* reaction chd* → cyclo[CH2CHCHCHCHCH]* + H* on Ru(0001) precovered with 9.8 O per nm², 1.02 nm² cell, chd: 1,3-cyclohexadiene: r²SCAN+rVV10//rev-vdW-DF2 (remark: the same calculation in rev-vdW-DF2 missed its lab check on clean surfaces' barriers; the layer rearranges into a higher form than its reference, and a lower one may exist) activation energy from the adsorbed reactant 0.18 eV
* baddeleyite-type hafnium oxide, N dopant on an O site (N$_{\mathrm{O}}$), at the O site with 3 Hf neighbors (average distance 2.08 Å), spin moment 1 μB in the +2 charge state and 0 μB in the +1 charge state, with the +1 charge state in a metastable structure: HISS (remark: it has rearranged away from the named sites; one charge is never the lowest (negative U); such values missed their lab check) luminescence band width at 0 K for capture of an electron by the defect with charge +2 0.47 eV
* molybdenum (100) surface, bare before adsorption, with 1.3 × 10¹⁴ S atoms/cm² adsorbed, reaction H2S(g) → S(surface) + H2(g), lateral cell area of 0.79 nm²: r²SCAN+rVV10 (remark: this method missed its lab check; a rebuilt layer, which a real surface needn't reach; r2SCAN+rVV10's magnetism here may be an artefact) mean energy change of the reaction on going from zero to this coverage -3.60 eV
* germanium dangling bond with three silicon neighbors near the interface between SiO$_2$ and relaxed Si$_{0.75}$Ge$_{0.25}$(001), 0.5 Å into the Si0.75Ge0.25 from interface 2, total charge 0, reaction: Ge• + H2 → Ge-H + H: r²SCAN + harmonic transition-state theory (remark: one path at one site in one model; the released atom ends up bonded, not free; only H's modes are counted, with one too many at the saddle; no tunnelling; the same calculation in HSE06 missed its lab check) reverse H/D kinetic isotope effect at 125 °C 2.1, reverse H/D kinetic isotope effect at 400 °C 1.4